Relaxed structures from a DFT study of Zr at the coincidence interface of Mo(110) with β-Si3N4(0001)

They can include metastable forms and reference structures, such as a clean host or a free molecule. Learned potentials proposed many of the starting structures, and made any amorphous part.

A periodic cell (Mo89N64Si48Zr), relaxed in r2SCAN with the first 43 atoms held:
202
Lattice="0 7.7175 0 -13.6428 0 0 -1.589 -1.1952 25.0863" pbc="T T T"
Mo -8.42 0.877 0.298
Mo -11.044 1.123 0.42
Mo -5.679 1.087 0.377
Mo -12.134 3.573 0.398
Mo -6.43 3.648 0.365
Mo -1.152 3.65 0.389
Mo -9.145 3.692 0.401
Mo -12.894 6.326 0.419
Mo -1.97 6.362 0.403
Mo -0.095 1.065 0.539
Mo -3.803 3.901 0.468
Mo -4.747 6.328 0.488
Mo -2.956 1.171 0.599
Mo -10.226 6.048 0.669
Mo -7.429 6.262 0.733
N -11.529 1.501 22.033
N -2.222 1.028 22.066
N -6.637 1.457 22.091
Si -14.833 2.458 22.116
N -9.056 4.964 22.099
N -4.761 5.199 22.065
N -13.46 5.405 22.12
Si -10.848 -0.092 22.189
Si -8.401 1.648 22.213
Si -4.013 3.615 22.18
N -2.261 3.849 22.215
Si -1.586 5.47 22.223
Si -7.99 6.339 22.232
N -9.079 0.025 22.329
N -4.514 -0.034 23.431
Si -12.052 2.371 23.426
N -13.751 2.521 23.428
Si -2.784 0.249 23.51
Si -5.623 1.343 23.496
Si -12.49 5.491 23.542
Si -5.175 6.053 23.508
N -11.491 -0.788 23.635
N -8.998 2.539 23.582
N -4.45 2.666 23.573
N -11.335 4.028 23.596
Si -9.538 4.213 23.588
N -6.906 6.341 23.62
N -2.11 6.243 23.74
Mo -10.156 2.359 2.575
Mo -7.412 2.405 2.599
Mo -0.171 4.978 2.599
Mo -11.984 7.518 2.642
Mo -6.506 -0.104 2.717
Mo -12.904 2.395 2.693
Mo -4.708 2.441 2.671
Mo -1.974 2.448 2.654
Mo -11.081 4.912 2.682
Mo -8.316 4.928 2.745
Mo -5.597 4.97 2.719
Mo -2.887 5.015 2.672
Mo -1.074 7.54 2.665
Mo -9.25 7.552 2.68
Mo -3.813 7.559 2.676
Mo -13.806 1.122 4.883
Mo -11.074 1.109 4.893
Mo -8.359 1.115 4.884
Mo -5.608 1.129 4.884
Mo -2.884 1.124 4.899
Mo -11.994 3.671 4.887
Mo -9.256 3.67 4.889
Mo -6.519 3.682 4.908
Mo -3.782 3.7 4.901
Mo -1.072 3.706 4.893
Mo -12.896 6.257 4.88
Mo -10.175 6.257 4.899
Mo -7.434 6.264 4.913
Mo -4.711 6.263 4.909
Mo -1.976 6.271 4.901
Mo -11.989 -0.157 7.117
Mo -9.247 -0.162 7.105
Mo -6.524 -0.161 7.138
Mo -3.786 -0.159 7.131
Mo -1.072 -0.156 7.121
Mo -12.905 2.42 7.107
Mo -10.164 2.408 7.101
Mo -7.42 2.413 7.113
Mo -4.694 2.415 7.114
Mo -1.981 2.422 7.124
Mo -13.807 4.984 7.136
Mo -11.087 4.978 7.117
Mo -8.355 4.978 7.116
Mo -5.594 4.987 7.133
Mo -2.885 5 7.138
Mo -11.09 1.136 9.305
Mo -8.347 1.149 9.332
Mo -5.628 1.069 9.31
Mo -13.84 1.166 9.339
Mo -9.25 3.71 9.323
Mo -6.523 3.71 9.283
Mo -12.895 6.272 9.321
Mo -10.163 6.261 9.337
Mo -7.41 6.257 9.332
Mo -2.898 1.104 9.356
Mo -11.957 3.678 9.37
Mo -3.782 3.71 9.375
Mo -1.091 3.723 9.359
Mo -4.719 6.259 9.412
Mo -2.003 6.278 9.403
Mo -9.142 -0.14 11.392
Mo -4.744 2.432 11.358
Mo -1.063 -0.185 11.539
Mo -12.033 -0.112 11.459
Mo -7.369 2.428 11.527
Mo -8.262 4.876 11.505
Mo -13.616 4.994 11.481
Mo -6.456 -0.076 11.616
Mo -13.032 2.358 11.561
Mo -5.65 5.057 11.647
Mo -10.985 5.189 11.581
Mo -3.786 -0.05 11.724
Mo -2.053 2.29 11.718
Mo -2.867 4.992 11.657
Zr -10.261 2.472 11.789
N -2.361 0.675 13.133
N -11.581 1.361 13.399
N -2.365 3.645 13.365
N -6.699 1.284 13.463
Si -4.109 3.501 13.503
N -9.21 4.941 13.48
N -4.666 5.167 13.507
Si -1.336 6.092 13.467
Si -10.89 -0.325 13.576
Si -8.403 1.535 13.621
Si -14.312 3.35 13.604
Si -8.033 6.271 13.555
N -9.148 -0.063 13.659
N -13.653 4.991 13.786
N -4.578 -0.017 14.756
Si -2.827 0.239 14.808
N -11.361 3.806 14.844
Si -5.657 1.369 14.864
Si -12.063 2.184 14.873
Si -9.612 4.044 14.902
Si -5.249 6.074 14.864
N -13.793 2.458 14.987
N -8.88 2.452 15.012
N -4.596 2.751 14.986
Si -12.427 5.189 15.012
N -7.019 6.221 14.971
N -2.014 6.428 14.999
N -11.434 6.624 15.033
N -2.321 1.073 16.288
Si -1.23 2.447 16.341
N -2.271 3.873 16.293
N -4.774 5.261 16.347
Si -10.854 -0.221 16.43
N -9.093 -0.028 16.405
N -11.595 1.373 16.352
N -6.617 1.404 16.356
Si -8.374 1.585 16.43
Si -4.037 3.658 16.364
N -9.114 4.877 16.369
N -13.423 5.279 16.446
Si -1.541 5.478 16.381
Si -8.037 6.271 16.402
N -4.561 0.002 17.75
Si -2.804 0.202 17.749
Si -5.608 1.42 17.784
Si -12.112 2.252 17.77
N -13.882 2.4 17.786
N -4.545 2.83 17.812
N -11.387 3.862 17.798
Si -9.622 4.05 17.817
Si -5.278 6.107 17.786
N -7.045 6.266 17.838
N -2.042 6.327 17.819
N -8.86 2.459 17.851
Si -12.43 5.284 17.865
N -11.361 6.687 17.879
N -2.285 1.026 19.204
N -11.602 1.43 19.218
N -6.597 1.455 19.234
Si -1.228 2.439 19.223
N -2.271 3.861 19.243
N -4.793 5.256 19.228
Si -10.839 -0.161 19.297
N -9.08 0.016 19.322
Si -8.36 1.625 19.297
Si -4.03 3.664 19.257
N -9.099 4.901 19.251
N -13.431 5.337 19.288
Si -1.561 5.475 19.279
Si -8.034 6.309 19.292
Si -2.799 0.188 20.65
Si -12.101 2.318 20.626
N -13.866 2.446 20.643
N -4.56 0 20.68
Si -5.605 1.423 20.668
N -8.862 2.48 20.729
N -4.521 2.809 20.695
N -11.381 3.928 20.714
Si -9.604 4.085 20.705
Si -12.427 5.348 20.711
Si -5.279 6.102 20.67
N -7.037 6.306 20.729
N -2.073 6.303 20.731
N -11.357 -0.969 20.751

A periodic cell (Mo89N64Si48Zr), relaxed in r2SCAN with the first 43 atoms held:
202
Lattice="0 7.7175 0 -13.6428 0 0 -1.589 -1.1952 25.0863" pbc="T T T"
Mo -8.42 0.877 0.298
Mo -11.044 1.123 0.42
Mo -5.679 1.087 0.377
Mo -12.134 3.573 0.398
Mo -6.43 3.648 0.365
Mo -1.152 3.65 0.389
Mo -9.145 3.692 0.401
Mo -12.894 6.326 0.419
Mo -1.97 6.362 0.403
Mo -0.095 1.065 0.539
Mo -3.803 3.901 0.468
Mo -4.747 6.328 0.488
Mo -2.956 1.171 0.599
Mo -10.226 6.048 0.669
Mo -7.429 6.262 0.733
N -11.529 1.501 22.033
N -2.222 1.028 22.066
N -6.637 1.457 22.091
Si -14.833 2.458 22.116
N -9.056 4.964 22.099
N -4.761 5.199 22.065
N -13.46 5.405 22.12
Si -10.848 -0.092 22.189
Si -8.401 1.648 22.213
Si -4.013 3.615 22.18
N -2.261 3.849 22.215
Si -1.586 5.47 22.223
Si -7.99 6.339 22.232
N -9.079 0.025 22.329
N -4.514 -0.034 23.431
Si -12.052 2.371 23.426
N -13.751 2.521 23.428
Si -2.784 0.249 23.51
Si -5.623 1.343 23.496
Si -12.49 5.491 23.542
Si -5.175 6.053 23.508
N -11.491 -0.788 23.635
N -8.998 2.539 23.582
N -4.45 2.666 23.573
N -11.335 4.028 23.596
Si -9.538 4.213 23.588
N -6.906 6.341 23.62
N -2.11 6.243 23.74
Mo -10.162 2.357 2.575
Mo -7.416 2.401 2.598
Mo -0.178 4.975 2.6
Mo -11.991 7.515 2.64
Mo -6.507 -0.105 2.714
Mo -12.912 2.392 2.695
Mo -4.709 2.439 2.671
Mo -1.979 2.445 2.655
Mo -11.089 4.908 2.678
Mo -8.32 4.925 2.74
Mo -5.601 4.968 2.719
Mo -2.889 5.011 2.673
Mo -9.256 7.548 2.678
Mo -1.079 7.537 2.668
Mo -3.816 7.556 2.676
Mo -13.819 1.117 4.884
Mo -11.085 1.102 4.887
Mo -8.37 1.11 4.875
Mo -5.616 1.121 4.884
Mo -2.893 1.12 4.904
Mo -12.006 3.665 4.886
Mo -9.268 3.663 4.879
Mo -6.528 3.674 4.901
Mo -3.791 3.692 4.903
Mo -1.081 3.7 4.902
Mo -12.904 6.252 4.881
Mo -10.186 6.25 4.89
Mo -7.448 6.257 4.908
Mo -4.72 6.255 4.905
Mo -1.986 6.266 4.905
Mo -12.011 -0.177 7.107
Mo -9.269 -0.171 7.098
Mo -6.538 -0.169 7.123
Mo -3.793 -0.162 7.14
Mo -1.082 -0.169 7.129
Mo -12.917 2.4 7.116
Mo -10.182 2.394 7.096
Mo -7.44 2.408 7.103
Mo -4.712 2.409 7.114
Mo -1.994 2.409 7.131
Mo -13.827 4.967 7.142
Mo -11.098 4.962 7.108
Mo -8.37 4.972 7.101
Mo -5.614 4.985 7.124
Mo -2.904 4.991 7.144
Mo -11.098 1.131 9.305
Mo -8.355 1.122 9.305
Mo -5.647 1.059 9.306
Mo -9.273 3.678 9.316
Mo -6.566 3.705 9.283
Mo -10.18 6.231 9.332
Mo -7.462 6.241 9.322
Mo -12.889 6.264 9.316
Mo -13.855 1.14 9.377
Mo -2.937 1.076 9.36
Mo -11.984 3.668 9.365
Mo -3.83 3.692 9.365
Mo -1.089 3.71 9.366
Mo -4.776 6.251 9.392
Mo -2.019 6.27 9.419
Mo -9.207 -0.14 11.392
Mo -4.85 2.438 11.393
Mo -12.017 -0.13 11.452
Mo -7.444 2.43 11.469
Mo -8.359 4.852 11.544
Mo -13.623 5.049 11.473
Mo -1.04 -0.255 11.594
Mo -6.51 -0.083 11.611
Mo -12.872 2.355 11.582
Mo -10.218 2.357 11.577
Mo -11 5.04 11.572
Mo -5.729 5.079 11.624
Mo -3.005 5.051 11.58
Mo -3.822 -0.13 11.746
Zr -2.116 2.32 11.793
N -2.362 0.61 13.158
N -6.756 1.347 13.432
N -11.523 1.43 13.372
Si -4.067 3.54 13.512
N -2.256 3.889 13.456
N -9.121 4.993 13.521
N -4.683 5.175 13.488
Si -10.886 -0.276 13.571
Si -8.503 1.606 13.571
Si -14.135 3.342 13.593
Si -1.615 5.675 13.551
Si -7.998 6.34 13.567
N -9.148 -0.03 13.65
N -13.624 5.032 13.774
N -4.591 -0.001 14.723
Si -2.82 0.196 14.796
Si -5.671 1.396 14.828
Si -11.997 2.235 14.88
N -11.348 3.874 14.853
Si -9.597 4.087 14.901
Si -5.247 6.087 14.863
N -13.739 2.473 15.016
N -8.898 2.485 15.006
N -4.569 2.763 14.975
Si -12.428 5.248 15.017
N -7 6.262 14.987
N -2.096 6.348 15.035
N -11.432 6.677 15.026
N -2.289 1.039 16.272
N -6.608 1.434 16.336
Si -1.21 2.429 16.342
N -2.258 3.848 16.324
N -4.771 5.26 16.344
Si -10.834 -0.193 16.431
N -9.078 -0.004 16.399
N -11.554 1.408 16.357
Si -8.366 1.614 16.411
Si -4.029 3.657 16.369
N -9.103 4.904 16.379
Si -1.547 5.459 16.422
Si -8.026 6.295 16.409
N -13.424 5.31 16.452
N -4.556 0.005 17.736
Si -2.797 0.199 17.744
Si -5.604 1.424 17.771
Si -12.098 2.269 17.775
N -13.87 2.394 17.792
N -8.85 2.475 17.845
N -4.538 2.83 17.812
N -11.381 3.881 17.804
Si -9.614 4.067 17.818
Si -5.273 6.11 17.784
N -7.037 6.281 17.844
N -2.047 6.32 17.843
Si -12.423 5.302 17.866
N -11.355 6.707 17.873
N -2.282 1.026 19.201
N -11.591 1.441 19.221
N -6.592 1.458 19.225
Si -1.222 2.438 19.225
N -4.789 5.256 19.227
Si -10.833 -0.151 19.297
N -9.075 0.024 19.32
Si -8.355 1.634 19.289
Si -4.025 3.665 19.258
N -2.265 3.86 19.254
N -9.094 4.91 19.255
N -13.426 5.344 19.291
Si -1.557 5.473 19.295
Si -8.029 6.317 19.295
Si -2.799 0.19 20.648
Si -12.098 2.322 20.628
N -13.863 2.446 20.646
N -11.355 -0.965 20.749
N -4.559 0.001 20.676
Si -5.605 1.424 20.664
N -8.857 2.483 20.726
N -4.52 2.809 20.695
N -11.378 3.932 20.718
Si -9.601 4.087 20.704
Si -12.423 5.351 20.713
Si -5.277 6.102 20.669
N -7.034 6.31 20.732
N -2.073 6.305 20.738

A slab (Mo90N64Si48Zr), relaxed in r2SCAN with the first 43 atoms held:
203
Lattice="0 7.7175 0 -13.6428 0 0 0 0 36.51" pbc="T T F"
N -2.222 1.028 15.489
N -11.529 1.501 15.456
N -6.637 1.457 15.515
Si -1.19 2.458 15.539
N -9.056 4.964 15.523
N -4.761 5.199 15.489
N -13.46 5.405 15.544
Si -8.401 1.648 15.637
Si -4.013 3.615 15.604
N -2.261 3.849 15.639
Si -1.586 5.47 15.646
Si -10.848 7.625 15.613
Si -7.99 6.339 15.655
N -9.079 0.025 15.752
Si -12.052 2.371 16.849
Si -2.784 0.249 16.934
Si -5.623 1.343 16.92
N -0.108 2.521 16.851
Si -5.175 6.053 16.932
N -4.514 7.683 16.855
N -8.998 2.539 17.006
N -4.45 2.666 16.996
N -11.335 4.028 17.02
Si -9.538 4.213 17.011
Si -12.49 5.491 16.966
N -6.906 6.341 17.044
N -11.491 6.929 17.059
N -2.11 6.243 17.164
Mo -10.009 7.399 18.808
Mo -0.08 2.378 18.908
Mo -10.734 2.497 18.911
Mo -8.019 2.453 18.875
Mo -2.741 2.455 18.899
Mo -0.84 5.131 18.929
Mo -3.559 5.167 18.913
Mo -12.633 7.645 18.93
Mo -7.268 7.608 18.887
Mo -5.392 2.706 18.978
Mo -6.336 5.132 18.998
Mo -1.684 7.586 19.049
Mo -4.545 7.692 19.109
Mo -11.815 4.852 19.179
Mo -9.018 5.067 19.243
Zr -7.143 3.991 6.152
N -2.441 3.842 6.527
N -9.06 0.071 6.745
N -1.886 0.259 6.808
Si -8.394 1.782 6.808
Si -7.952 6.391 6.832
N -11.598 1.406 6.89
N -6.648 1.965 6.996
N -8.786 4.843 7.043
N -5.185 4.897 6.964
N -0.094 5.239 7.127
Si -10.698 0.101 7.174
Si -3.947 3.795 7.17
Si -1.318 6.484 7.194
Si -1.003 3.752 7.288
N -4.624 7.704 8.125
Si -12.079 2.285 8.22
N -11.387 3.924 8.206
Si -2.871 0.141 8.263
Si -5.636 1.454 8.274
N -0.216 2.644 8.309
Si -9.611 4.058 8.328
Si -5.379 6.085 8.259
N -11.341 6.696 8.34
N -8.991 2.435 8.4
N -4.37 2.704 8.415
Si -12.414 5.306 8.368
N -7.065 6.468 8.41
N -2.248 6.227 8.587
N -2.277 0.999 9.719
N -11.687 1.433 9.746
Si -1.232 2.394 9.745
N -9.138 0.032 9.793
N -6.604 1.488 9.771
Si -8.384 1.637 9.789
Si -4.031 3.658 9.835
N -2.248 3.832 9.751
N -9.123 4.911 9.798
N -4.845 5.232 9.752
N -13.41 5.374 9.833
Si -8.078 6.338 9.8
Si -10.887 7.577 9.832
Si -1.551 5.442 9.909
Si -2.807 0.181 11.188
Si -5.618 1.419 11.202
Si -12.123 2.288 11.186
N -0.249 2.414 11.192
N -11.394 3.893 11.216
Si -9.619 4.073 11.234
Si -5.314 6.107 11.194
N -4.568 7.713 11.163
N -8.863 2.481 11.255
N -4.53 2.818 11.256
Si -12.424 5.317 11.268
N -7.075 6.305 11.252
N -2.056 6.304 11.313
N -11.379 6.732 11.269
N -2.285 1.021 12.632
N -11.606 1.452 12.63
Si -1.234 2.438 12.642
N -4.817 5.253 12.644
N -9.089 0.032 12.733
N -6.6 1.461 12.655
Si -8.365 1.641 12.699
Si -4.037 3.67 12.694
N -2.274 3.86 12.684
N -9.108 4.915 12.678
N -13.426 5.343 12.705
Si -1.555 5.466 12.746
Si -8.046 6.324 12.71
Si -10.844 7.58 12.705
Si -12.1 2.324 14.048
Si -2.804 0.19 14.078
Si -5.611 1.423 14.089
N -0.224 2.448 14.062
N -8.86 2.484 14.148
N -4.524 2.808 14.124
N -11.38 3.933 14.143
Si -9.602 4.088 14.126
Si -12.422 5.353 14.131
Si -5.288 6.102 14.09
N -4.563 7.717 14.101
N -7.044 6.314 14.151
N -2.077 6.305 14.175
N -11.361 6.76 14.162
Mo -11.742 1.157 21.085
Mo -9.005 1.201 21.11
Mo -1.759 3.776 21.105
Mo -13.569 6.317 21.148
Mo -6.294 1.241 21.183
Mo -3.563 1.245 21.162
Mo -0.847 1.193 21.208
Mo -12.669 3.71 21.193
Mo -7.19 3.77 21.232
Mo -4.475 3.813 21.184
Mo -10.841 6.346 21.191
Mo -2.662 6.338 21.179
Mo -8.094 6.413 21.231
Mo -5.404 6.36 21.187
Mo -9.903 3.725 21.252
Mo -13.573 2.464 23.394
Mo -10.84 2.468 23.404
Mo -8.107 2.479 23.422
Mo -5.373 2.492 23.407
Mo -2.656 2.498 23.402
Mo -11.759 5.054 23.41
Mo -9.029 5.063 23.431
Mo -6.299 5.058 23.419
Mo -3.565 5.066 23.401
Mo -0.836 5.05 23.394
Mo -12.655 7.618 23.407
Mo -9.944 7.636 23.399
Mo -7.206 7.642 23.4
Mo -4.473 7.639 23.413
Mo -1.748 7.631 23.392
Mo -11.755 1.195 25.629
Mo -9.024 1.199 25.642
Mo -6.294 1.205 25.641
Mo -3.562 1.202 25.629
Mo -0.837 1.2 25.624
Mo -12.661 3.768 25.632
Mo -9.935 3.769 25.634
Mo -7.202 3.774 25.643
Mo -4.473 3.776 25.641
Mo -1.745 3.771 25.627
Mo -13.574 6.343 25.63
Mo -10.844 6.345 25.643
Mo -8.116 6.349 25.645
Mo -2.654 6.345 25.633
Mo -5.383 6.353 25.639
Mo -13.572 2.484 27.871
Mo -10.845 2.488 27.879
Mo -8.117 2.486 27.879
Mo -5.382 2.485 27.879
Mo -2.654 2.484 27.873
Mo -11.755 5.057 27.874
Mo -9.024 5.061 27.883
Mo -6.294 5.058 27.88
Mo -3.565 5.057 27.875
Mo -0.837 5.057 27.875
Mo -12.664 7.631 27.875
Mo -9.938 7.631 27.878
Mo -7.205 7.633 27.881
Mo -4.476 7.629 27.877
Mo -1.749 7.63 27.874
Mo -11.757 1.2 30.003
Mo -9.027 1.202 30.006
Mo -6.294 1.198 30.003
Mo -3.563 1.201 30.005
Mo -0.838 1.201 30.003
Mo -12.662 3.773 30.005
Mo -9.938 3.771 30.005
Mo -7.203 3.773 30.004
Mo -4.471 3.773 30.003
Mo -1.743 3.773 29.999
Mo -13.573 6.344 30.002
Mo -10.845 6.347 30.007
Mo -8.118 6.343 30.005
Mo -5.384 6.345 30.004
Mo -2.656 6.346 30.001

A slab (Mo90N64Si48Zr), relaxed in r2SCAN with the first 43 atoms held:
203
Lattice="0 7.7175 0 -13.6428 0 0 0 0 36.51" pbc="T T F"
N -2.222 1.028 15.489
N -11.529 1.501 15.456
N -6.637 1.457 15.515
Si -1.19 2.458 15.539
N -9.056 4.964 15.523
N -4.761 5.199 15.489
N -13.46 5.405 15.544
Si -8.401 1.648 15.637
Si -4.013 3.615 15.604
N -2.261 3.849 15.639
Si -1.586 5.47 15.646
Si -10.848 7.625 15.613
Si -7.99 6.339 15.655
N -9.079 0.025 15.752
Si -12.052 2.371 16.849
Si -2.784 0.249 16.934
Si -5.623 1.343 16.92
N -0.108 2.521 16.851
Si -5.175 6.053 16.932
N -4.514 7.683 16.855
N -8.998 2.539 17.006
N -4.45 2.666 16.996
N -11.335 4.028 17.02
Si -9.538 4.213 17.011
Si -12.49 5.491 16.966
N -6.906 6.341 17.044
N -11.491 6.929 17.059
N -2.11 6.243 17.164
Mo -10.009 7.399 18.808
Mo -0.08 2.378 18.908
Mo -10.734 2.497 18.911
Mo -8.019 2.453 18.875
Mo -2.741 2.455 18.899
Mo -0.84 5.131 18.929
Mo -3.559 5.167 18.913
Mo -12.633 7.645 18.93
Mo -7.268 7.608 18.887
Mo -5.392 2.706 18.978
Mo -6.336 5.132 18.998
Mo -1.684 7.586 19.049
Mo -4.545 7.692 19.109
Mo -11.815 4.852 19.179
Mo -9.018 5.067 19.243
Zr -6.794 3.642 6.098
N -2.213 7.643 6.648
N -9.144 0.024 6.736
Si -4.225 3.748 6.737
N -2.544 4.344 6.681
Si -8.5 1.778 6.808
N -11.581 1.467 6.852
N -6.74 1.83 7.032
N -8.738 4.826 6.97
N -5.438 5.033 7.008
Si -1.813 6.066 7.048
Si -10.826 0.089 7.135
N -0.242 5.181 7.253
Si -8.299 6.379 7.285
Si -1.217 3.789 7.603
N -4.692 0.006 8.199
Si -2.908 0.076 8.214
Si -12.131 2.315 8.189
N -11.423 3.957 8.186
Si -5.619 1.481 8.295
N -0.264 2.545 8.308
N -4.429 2.779 8.295
Si -9.635 4.07 8.288
Si -12.524 5.319 8.347
Si -5.432 6.135 8.315
N -11.398 6.708 8.326
N -9.038 2.443 8.397
N -7.144 6.549 8.491
N -2.367 6.237 8.694
N -2.172 3.82 9.555
N -2.314 0.986 9.703
N -11.711 1.455 9.725
Si -4.046 3.68 9.698
N -9.18 0.052 9.805
N -6.624 1.53 9.778
Si -8.398 1.663 9.791
Si -1.221 2.311 9.757
N -9.143 4.92 9.79
N -4.901 5.238 9.759
Si -10.937 7.599 9.824
N -13.418 5.395 9.87
Si -1.548 5.485 9.912
Si -8.131 6.364 9.912
N -4.589 0.003 11.177
Si -2.827 0.17 11.173
Si -5.609 1.453 11.189
Si -12.134 2.294 11.181
N -0.258 2.39 11.204
N -4.494 2.842 11.186
N -11.407 3.899 11.22
Si -9.643 4.077 11.236
Si -5.317 6.11 11.207
N -8.877 2.493 11.258
Si -12.432 5.328 11.278
N -7.087 6.319 11.291
N -2.071 6.293 11.341
N -11.385 6.745 11.269
N -2.295 1.013 12.626
N -11.607 1.459 12.626
N -6.593 1.492 12.648
Si -1.242 2.425 12.645
N -4.823 5.25 12.645
N -9.089 0.043 12.738
Si -8.36 1.654 12.699
Si -4.033 3.669 12.655
N -2.269 3.856 12.652
N -9.12 4.922 12.68
N -13.425 5.345 12.718
Si -8.057 6.33 12.743
Si -10.846 7.59 12.705
Si -1.553 5.463 12.754
Si -12.104 2.325 14.048
N -4.567 -0.001 14.104
Si -2.807 0.187 14.075
Si -5.606 1.432 14.085
N -0.228 2.445 14.062
N -8.86 2.488 14.149
N -4.515 2.813 14.107
N -11.382 3.933 14.147
Si -9.608 4.088 14.129
Si -12.421 5.355 14.135
Si -5.284 6.101 14.092
N -7.043 6.315 14.161
N -2.082 6.3 14.182
N -11.358 6.763 14.16
Mo -11.739 1.16 21.085
Mo -9.002 1.204 21.11
Mo -1.756 3.778 21.105
Mo -13.566 6.32 21.148
Mo -6.292 1.243 21.184
Mo -3.56 1.247 21.162
Mo -0.845 1.195 21.208
Mo -12.666 3.712 21.194
Mo -7.187 3.772 21.232
Mo -4.472 3.816 21.184
Mo -10.838 6.349 21.19
Mo -2.659 6.341 21.179
Mo -8.091 6.416 21.231
Mo -5.401 6.363 21.187
Mo -9.9 3.728 21.253
Mo -13.568 2.469 23.394
Mo -10.835 2.473 23.405
Mo -8.102 2.484 23.422
Mo -5.368 2.497 23.407
Mo -2.651 2.502 23.402
Mo -11.754 5.059 23.41
Mo -9.024 5.068 23.431
Mo -6.294 5.063 23.419
Mo -3.56 5.071 23.401
Mo -0.831 5.055 23.394
Mo -12.65 7.623 23.407
Mo -9.939 7.641 23.399
Mo -7.201 7.647 23.4
Mo -4.468 7.644 23.413
Mo -1.743 7.636 23.392
Mo -11.747 1.202 25.629
Mo -9.016 1.206 25.642
Mo -6.287 1.212 25.641
Mo -3.555 1.209 25.63
Mo -0.829 1.207 25.624
Mo -12.654 3.775 25.632
Mo -9.928 3.776 25.634
Mo -7.195 3.781 25.643
Mo -4.466 3.783 25.641
Mo -1.738 3.778 25.627
Mo -13.567 6.35 25.63
Mo -10.836 6.352 25.643
Mo -8.109 6.356 25.645
Mo -5.376 6.36 25.639
Mo -2.646 6.352 25.633
Mo -13.563 2.492 27.871
Mo -10.836 2.496 27.879
Mo -8.108 2.495 27.88
Mo -5.373 2.493 27.879
Mo -2.645 2.492 27.873
Mo -11.746 5.065 27.874
Mo -9.015 5.07 27.883
Mo -6.286 5.066 27.88
Mo -3.556 5.066 27.875
Mo -0.829 5.066 27.875
Mo -12.655 7.64 27.875
Mo -9.929 7.639 27.878
Mo -7.196 7.641 27.881
Mo -4.467 7.637 27.877
Mo -1.74 7.638 27.874
Mo -11.748 1.21 30.004
Mo -9.017 1.211 30.006
Mo -6.285 1.207 30.003
Mo -3.553 1.21 30.005
Mo -0.829 1.21 30.004
Mo -12.652 3.782 30.005
Mo -9.928 3.78 30.005
Mo -7.193 3.783 30.004
Mo -4.461 3.782 30.003
Mo -1.734 3.782 30
Mo -13.564 6.353 30.002
Mo -10.835 6.356 30.007
Mo -8.108 6.352 30.005
Mo -5.375 6.355 30.004
Mo -2.646 6.356 30.002
